CMo2N2Ta (P-6m2, hexagonal) by rMS-RPBEl => density of states N(E) averaged over approximately EF ± 0.4 eV 0.304 states/eV per atom
ordered NbAs0.5P0.5 (Imm2, orthorhombic) by rMS-RPBEl => density of states N(E) averaged over approximately EF ± 0.4 eV 0.253 states/eV per atom
barium yttrium sulfide BaY2S3 (P-3m1, trigonal) by vdW-DF-cx => density of states N(E) averaged over approximately EF ± 0.4 eV 0.376 states/eV per atom
CHfN3Ti3 (Amm2, orthorhombic), Zr_Ti (next to 1 C and 5 N), 16.7% Zr-doped by mTASK => density of states N(E) averaged over approximately EF ± 0.4 eV 0.309 states/eV per atom
lanthanum iridium antimonide La5Ir2Sb (Fmmm, orthorhombic) by rMS-RPBEl => density of states N(E) averaged over approximately EF ± 0.4 eV 0.885 states/eV per atom
LaTa2N4 (Cmcm) by BEEF-vdW => density of states N(E) averaged over approximately EF ± 0.4 eV 0.177 states/eV per atom
intermetallic Ba3LaAu4 (P4/mmm, tetragonal) by r2SCAN meta-GGA => density of states N(E) averaged over approximately EF ± 0.4 eV 0.735 states/eV per atom
C15 TaV2 (Fd-3m), Ti substituting for V, 1 in 16 by r2SCAN meta-GGA => density of states N(E) averaged over approximately EF ± 0.4 eV 1.374 states/eV per atom
CNP2V4 (P-3m1, trigonal), neutral Vac_N, 32-atom host supercell by mBEEF => density of states N(E) averaged over approximately EF ± 0.4 eV 0.505 states/eV per atom
sodium technetium oxide Na4TcO5 (I4, tetragonal) by AM05 => density of states N(E) averaged over approximately EF ± 0.4 eV 0.481 states/eV per atom
Ta5Ti6NbAl12 (I4/mmm) by DFT (PBEsol) => density of states N(E) averaged over approximately EF ± 0.4 eV 0.677 states/eV per atom, enthalpy of mixing ΔH_mix from the P4/mmm end members TiNbAl2 and TaTiAl2 0.984 meV/atom
intermetallic ScHfPt6 (P4/mmm, tetragonal), neutral V_Sc, 32-atom host supercell by HSE06 hybrid DFT => density of states N(E) averaged over approximately EF ± 0.4 eV 0.481 states/eV per atom
As3Cu4GeSr2 (P-4m2, tetragonal) by r2SCAN meta-GGA => density of states N(E) averaged over approximately EF ± 0.4 eV 0.304 states/eV per atom
intermetallic TiNb5Mo6 (Immm, orthorhombic), neutral Ti_Mo (next to 7 Nb and 1 Ti), 24-atom host supercell by OFR2 => density of states N(E) averaged over approximately EF ± 0.4 eV 0.953 states/eV per atom
intermetallic TiNi4Cu3 (Fmmm, orthorhombic) by DFT (PBEsol) => density of states N(E) averaged over approximately EF ± 0.4 eV 0.647 states/eV per atom
Fe2NiZnN (P4/mmm) by DFT (PBEsol) => density of states N(E) averaged over approximately EF ± 0.4 eV 0.816 states/eV per atom, spin polarisation near the Fermi level -26.13 %, largest single-site spin moment (m_max) 1.705 Bohr magnetons
Pt4S2Se5Te (P3m1) by HSE06+D3(BJ) => density of states N(E) averaged over approximately EF ± 0.4 eV 0.191 states/eV per atom
intermetallic TiMoMn4 (F-43m, cubic), Nb_Ti, substituted fraction x = 1/4 by OFR2 => density of states N(E) averaged over approximately EF ± 0.4 eV 1.396 states/eV per atom
Hf4ZnGa (P4/mcc), Cd substituting for Ga, 1 in 4 by HSE06 hybrid DFT => density of states N(E) averaged over approximately EF ± 0.4 eV 0.665 states/eV per atom
Rb2NbBr2I4 (C2/m) by SG4 => density of states N(E) averaged over approximately EF ± 0.4 eV 0.773 states/eV per atom
PdTe (R3m) by rev-vdW-DF2 => density of states N(E) averaged over approximately EF ± 0.4 eV 0.480 states/eV per atom
intermetallic Co2Al5 (P63/mmc, hexagonal) by DFT (PBEsol) => density of states N(E) averaged over approximately EF ± 0.4 eV 0.285 states/eV per atom
Pd2AuSe3 (P-3m1), Sb substituting for Au, 1 in 6 by HSE06 hybrid DFT => density of states N(E) averaged over approximately EF ± 0.4 eV 0.162 states/eV per atom
intermetallic Fe2Ni7 (P-31m, trigonal), neutral V_Ni (next to 6 Fe and 6 Ni), 27-atom host supercell by r2SCAN meta-GGA => density of states N(E) averaged over approximately EF ± 0.4 eV 0.897 states/eV per atom, spin polarisation near the Fermi level -64.48 %, net spin magnetization integrated over the cell 31.34 Bohr magnetons, largest single-site spin moment (m_max) 3.051 Bohr magnetons
cobalt phosphide Co7P4 (P-6m2, hexagonal), neutral H_i, 33-atom host supercell by r2SCAN meta-GGA => density of states N(E) averaged over approximately EF ± 0.4 eV 0.471 states/eV per atom, spin polarisation near the Fermi level -25.12 %, net spin magnetization integrated over the cell 7.735 Bohr magnetons, largest single-site spin moment (m_max) 1.559 Bohr magnetons
intermetallic Ru9Ir7 (P3m1, trigonal), Pd_Ru (site 7 of 9), 3.7% Pd-doped by HSE06 hybrid DFT => density of states N(E) averaged over approximately EF ± 0.4 eV 0.725 states/eV per atom
intermetallic MgYPd (P-62m, hexagonal), Cd_Mg, substituted fraction x = 1/9 by r2SCAN meta-GGA => density of states N(E) averaged over approximately EF ± 0.4 eV 0.707 states/eV per atom
intermetallic NbRhPtPd (I-4m2, tetragonal), Ir_Rh, 20% Ir-doped by DFT (PBEsol) => density of states N(E) averaged over approximately EF ± 0.4 eV 0.685 states/eV per atom
Au4Ga3Sb3 (P3m1), Ag substituting for Au (site 3 of 4), 1 in 12 by r2SCAN meta-GGA => density of states N(E) averaged over approximately EF ± 0.4 eV 0.346 states/eV per atom
K2PdNiH6 (P-3m1), neutral Ni interstitial, 30-atom cell by DFT (PBEsol) => density of states N(E) averaged over approximately EF ± 0.4 eV 0.133 states/eV per atom
intermetallic Ta2W2MoRu5 (P2/m, monoclinic), Ni_Ru (next to 2 Mo, 5 Ru, 2 Ta and 4 W), substituted fraction x = 1/15 by HSE06 hybrid DFT => density of states N(E) averaged over approximately EF ± 0.4 eV 0.351 states/eV per atom
intermetallic Hf3FePt12 (P4/mmm, tetragonal) by r2SCAN meta-GGA => density of states N(E) averaged over approximately EF ± 0.4 eV 0.388 states/eV per atom, spin polarisation near the Fermi level -24.28 %, largest single-site spin moment (m_max) 3.706 Bohr magnetons